DFT results

[HSE06] (11-20)-oriented BaHfP2 surface (R-3m), 3.9 Å thick film: computed bandgap energy = 1.76 eV
[sX-LDA] PdAsS (P213), (001) surface, 8.9 Å film: computed bandgap energy = 0.00 eV
[r²SCAN] RhPt2Al4 (R-3m): computed bandgap energy = 0.00 eV
[r²SCAN] TaRu2In (Fm-3m), (110) surface, 8.9 Å film: computed bandgap energy = 0.00 eV
[HSE06] Cs2CuNiAs2 (P1): computed bandgap energy = 0.00 eV
[HISS] (100)-oriented PdGaAl surface (I4mm), 6.7 Å thick film: computed bandgap energy = 0.00 eV
[HSE06+D3(BJ)] TaWS3Te (Cm): computed bandgap energy = 0.00 eV
[HSE06] (110)-oriented La4Pd2Sn5 surface (C2/m), 4.3 Å thick film: computed bandgap energy = 0.00 eV
[HISS+SOC] (10-10)-oriented Mg3Y3PtSi2 surface (P-62m), 12.4 Å thick film: computed bandgap energy = 0.00 eV
[GGA-PBEsol] Pb2MgGeSe4 (Pmm2) (remark: doubtful: the gap is so narrow that the bands may be crossed or inverted): computed bandgap energy = 0.02 eV
[HSE06] YHf4Ru5 (P4/mmm), (101) surface, 12.7 Å film: computed bandgap energy = 0.00 eV
[RS-DDH] SbVO4 (I41/a): computed bandgap energy = 2.25 eV